DFT results

compound	method	nearest-neighbour distance to Ru at the saddle point for the most facile hop [Å]	saddle-point height over the outermost atom of the clean surface, lowest-energy hopping path [Å]	Bader charge at the transition state for the most favourable hop [e]	abs(m_s) of the adatom from Hirshfeld partitioning, saddle point of the lowest-barrier hop [μB]
lone Ni adatom on 1.5% biaxially compressed Ru(0001)	r2SCAN+rVV10	2.36	1.90	0.11	0.96